First-principles data

r2SCAN predicts that an O atom (bonded to 3 In and 1 Ga; 3.12 Å from the defect) at interstitial H (charge +1; as a hydroxyl; nearest metals In at 2.6 Å, In at 2.7 Å, In at 2.7 Å, In at 3.0 Å and Ga at 3.0 Å) in amorphous In-Ga-O with In:Ga = 1:1 (remark: such values missed their lab check; a learned potential made the glass; includes a lasting rearrangement of the glass) has a quadrupole coupling C_Q of ¹⁷O of -1.94 MHz and a field-gradient asymmetry η of 0.62.

r2SCAN gives an O atom (bonded to 3 In; 2.79 Å from the defect) at interstitial H (charge -1; as a hydroxyl; nearest metals Zn at 2.4 Å, In at 2.6 Å, In at 2.6 Å, In at 3.0 Å and In at 3.0 Å) in amorphous phase of In-Ga-Zn-O with 4:2:3 cation stoichiometry (remark: such values missed their lab check; a learned potential made the glass; it may ionize in a larger cell; metals trap two of the electrons, and in HSE06 such forms are almost never as stable as charge +1; includes a lasting rearrangement of the glass) a quadrupole coupling C_Q of ¹⁷O of 5.48 MHz and a field-gradient asymmetry η of 0.22.

LAK on r2SCAN geometries predicts that an O atom (bonded to 1 In, 1 Ga and 1 Zn; 1.75 Å from the defect) at an O vacancy holding two H (charge 0; as one H on metal and a hydroxyl; the missing O was bonded to 3 In; nearest metals In at 2.0 Å, In at 2.1 Å, In at 2.3 Å, Zn at 3.0 Å and Zn at 3.2 Å) in amorphous InGaZnO4 (remark: such values missed their lab check; a learned potential made the glass; it may ionize in a larger cell; includes a lasting rearrangement of the glass) has a quadrupole coupling C_Q of ¹⁷O of 3.66 MHz.

LAK on r2SCAN geometries gives an O atom (bonded to 1 In, 2 Ga and 1 Zn; 3.57 Å from the defect) at an O vacancy holding one H (charge -1; as H on metal; the missing O was bonded to 2 In and 2 Ga; nearest metals Ga at 2.0 Å, In at 2.1 Å, In at 2.2 Å, Ga at 2.2 Å and In at 3.5 Å) in amorphous In-Ga-Zn oxide (In:Ga:Zn = 3:2:1) (remark: such values missed their lab check; a learned potential made the glass; metals trap two of the electrons, and in HSE06 such forms are almost never as stable as charge +1) a quadrupole coupling C_Q of ¹⁷O of 4.43 MHz.

LAK on r2SCAN geometries gives an O atom (bonded to 3 In and 1 Zn; 3.22 Å from the defect) at an O vacancy (charge +2; the missing O was bonded to 3 In and 1 Zn; nearest metals Zn at 2.1 Å, In at 2.4 Å, In at 2.6 Å, In at 2.7 Å and Zn at 2.8 Å) in amorphous In-Zn oxide (In:Zn = 1:1) (remark: such values missed their lab check; a learned potential made the glass) a quadrupole coupling C_Q of ¹⁷O of -2.03 MHz.

LAK on r2SCAN geometries gives an O atom (bonded to 3 In and 1 Zn at 2.05 to 2.25 Å) in amorphous phase of In-Ga-Zn-O with 4:1:1 cation stoichiometry (non-defective cell, melt-quench realization 1) (remark: such values missed their lab check; a learned potential made the glass) a quadrupole coupling C_Q of ¹⁷O of 0.82 MHz.

r2SCAN with semicore states gives an O atom (bonded to 4 In at 2.11 to 2.38 Å) in amorphous phase of In-Ga-Zn-O with 5:1:3 cation stoichiometry (non-defective cell, melt-quench realization 2) (remark: such values missed their lab check; a learned potential made the glass) a quadrupole coupling C_Q of ¹⁷O of 3.04 MHz.

r2SCAN with semicore states gives an O atom (bonded to 2 In and 1 Zn at 1.95 to 2.18 Å) in amorphous phase of In-Ga-Zn-O with 1:1:2 cation stoichiometry (non-defective cell, melt-quench realization 5) (remark: such values missed their lab check; a learned potential made the glass) a quadrupole coupling C_Q of ¹⁷O of 4.79 MHz.

LAK on r2SCAN geometries gives an O atom (bonded to 2 In and 1 Ga; 3.44 Å from the defect) at interstitial H (charge -1; as a hydroxyl; nearest metals Zn at 2.4 Å, Zn at 2.4 Å, Zn at 2.6 Å, In at 2.9 Å and In at 3.0 Å) in amorphous In-Ga-Zn oxide (In:Ga:Zn = 2:1:2) (remark: such values missed their lab check; a learned potential made the glass; it may ionize in a larger cell; metals trap two of the electrons, and in HSE06 such forms are almost never as stable as charge +1; includes a lasting rearrangement of the glass) a quadrupole coupling C_Q of ¹⁷O of 5.50 MHz.

r2SCAN gives an O atom (bonded to 1 In, 2 Ga and 1 Zn; 3.95 Å from the defect) at interstitial H (charge -1; as H on metal; nearest metals Ga at 1.6 Å, In at 2.1 Å, Ga at 2.9 Å, Ga at 3.3 Å and Ga at 3.7 Å) in amorphous phase of In-Ga-Zn-O with 2:1:1 cation stoichiometry (remark: such values missed their lab check; a learned potential made the glass; usually not the lowest form at this charge; includes a lasting rearrangement of the glass) a quadrupole coupling C_Q of ¹⁷O of 2.95 MHz and a field-gradient asymmetry η of 0.60.

r2SCAN predicts that an O atom (bonded to 1 In, 2 Ga and 1 Zn; 3.49 Å from the defect) at interstitial H (charge -1; as a hydroxyl; nearest metals In at 2.5 Å, In at 2.7 Å, Ga at 2.8 Å, In at 2.8 Å and In at 2.9 Å) in amorphous In-Ga-Zn oxide (In:Ga:Zn = 2:2:1) (remark: such values missed their lab check; a learned potential made the glass; metals trap two of the electrons, and in HSE06 such forms are almost never as stable as charge +1) has a quadrupole coupling C_Q of ¹⁷O of 2.09 MHz and a field-gradient asymmetry η of 0.79.

HSE06 on r2SCAN geometries gives an O atom (bonded to 1 In and 3 Zn; 3.36 Å from the defect) at an O vacancy holding two H (charge +2; as one H on metal and a hydroxyl; the missing O was bonded to 1 In and 3 Zn; nearest metals Zn at 1.9 Å, Zn at 1.9 Å, In at 2.4 Å, Zn at 2.5 Å and Zn at 3.0 Å) in amorphous In-Zn-O with In:Zn = 1:3 (remark: such values missed their lab check; a learned potential made the glass) a quadrupole coupling C_Q of ¹⁷O of -1.47 MHz.